Calculated properties

PBEsol on HSE06 geometries run on SiO2 on the polar faces of 4H-SiC, interstitial H (charge +1; 4.5 Å into the 4H-SiC from the interface at the Si face (0001) of 4H-SiC; nearest its centre are H at 0.0 Å, C at 1.1 Å and Si at 1.7 Å) in a stack (remark: atoms' shifts narrowly missed their lab check; one small model of the interface) finished: initial-state C 1s binding-energy shift caused by the defect (one atom 2.6 Å from the defect's centre, the higher in value of 2 sorts there) = 0.68 eV, initial-state Si 2p binding-energy shift caused by the defect (one atom 2.7 Å from the defect's centre) = 0.49 eV, initial-state Si 2p binding-energy shift caused by the defect (one atom 2.8 Å from the defect's centre) = 0.48 eV, initial-state C 1s binding-energy shift caused by the defect (mean over 2 atoms 2.9 Å from the defect's centre) = 0.42 eV, initial-state C 1s binding-energy shift caused by the defect (one atom 3.0 Å from the defect's centre) = 0.69 eV, initial-state Si 2p binding-energy shift caused by the defect (mean over 2 atoms 3.1 Å from the defect's centre) = 0.46 eV